Computed values

crystal	symmetry	system	theory	remark	result
cubic antiperovskite Ca3GeO	Pm-3m	+1.5% uniaxial strain along [001]	LDA	-	lowest optical phonon at the zone centre (negative if imaginary) 87.41 cm⁻¹
BaMgC2O6	R-3	-	r2SCAN	-	lowest optical phonon at the zone centre (negative if imaginary) 54.80 cm⁻¹
tetragonal Sc₂Te	#139	-	PBEsol	without LO-TO splitting	highest zone-center phonon 289 cm-1
trigonal GeSi₅C₅Sn	#156	(0001) biaxial strain, ε = -0.8%	r2SCAN	-	volume 12.4 Å³/atom
rhombohedral Ga₅P₃Sb₂	#160	-	PET-OMAD-S (machine-learned potential)	-	lowest optical phonon at the zone centre (negative if imaginary) 37.23 cm⁻¹; mean lattice thermal conductivity at 300 K 15.51 W/(m K); lattice thermal conductivity across the c axis at 300 K 18.03 W/(m K); lattice thermal conductivity along the c axis at 300 K 10.48 W/(m K); mean lattice thermal conductivity at 300 K with a single isotope of each element 15.85 W/(m K)
orthorhombic CaLaIrZn	#38	-	r2SCAN	-	volume 24.6 Å³/atom
tetragonal Al₄AsO₃	#139	-	r2SCAN	-	density of states within about 0.2 eV of the Fermi level 0.313 states/eV per atom
orthorhombic Ba₃CaTe₄	#65	(001) biaxial strain, ε = -1%	r2SCAN	-	longest distance from Ca to its first shell of neighbours 3.341 Å; strain normal to the (001) plane 0.744 %